Calculated properties

Compound, Space group, Method, Cell volume per atom [Å^3/atom]
Zn4S3Te, P3m1, r2SCAN+D3(BJ), 21.2